Computed values

hexagonal CaPd₂Sn [P6₃/mmc], (10-10)-oriented surface, 3.9 Å thin film by hybrid DFT (HSE06) (remark: doubtful: it includes the strain energy of another functional's geometry) -> specific surface energy 1.2 J m⁻²
Ca2YAu3 [Cmmm], (010) surface, 22.8 Å film by PET-OMAD-S (machine-learned potential) -> specific surface energy 0.6 J m⁻²
BaMg2AgSi [I4mm], (100) surface, 6.8 Å film by HSEsol (remark: doubtful: it includes the strain energy of another functional's geometry) -> specific surface energy 0.9 J m⁻²
orthorhombic Cd₂HgTe₃ [Imm2], (010)-oriented surface, 13.8 Å thin film by DFT-LDA (remark: doubtful: it includes the strain energy of another functional's geometry) -> specific surface energy 0.3 J m⁻²
monoclinic LaSe₂ [P2₁/c], (001)-oriented surface, 16.8 Å thin film by r²SCAN+rVV10+SOC (remark: doubtful: it includes the strain energy of another functional's geometry) -> specific surface energy 0.9 J m⁻²
monoclinic Ni₂Ge₃O₈ [C2/m], (100)-oriented surface, 4.7 Å thin film by hybrid DFT (HSE06) -> specific surface energy 0.6 J m⁻²
Heusler Ni₂MnSn [Fm-3m], (110)-oriented surface, 6.3 Å thin film by MACE-MPA-0 (machine-learned potential) -> specific surface energy 1.3 J m⁻²
tetragonal Ba₂ScO₄ [I4/mmm], (001)-oriented surface, 13.2 Å thin film by MACE-MPA-0 (machine-learned potential) -> specific surface energy 0.4 J m⁻²